Simulation summary

## silicon (Si), Zn_Si–Ge_Si complex, charge 0, spin 1, about Cs symmetry, nucleus: Si with 4 Si at 2.36 to 2.37 Å, 7.73 Å from the atom with the most spin, mean of 2 alike
DD-PBE0 on HSE06 geometries results
remark: the ground state is unsure; the isotropic part lacks core polarization
Si-29 contact hyperfine constant: -5.14 MHz
anisotropic HF interaction constant b for ²⁹Si (defined by A∥ = a + 2b): -2.21 MHz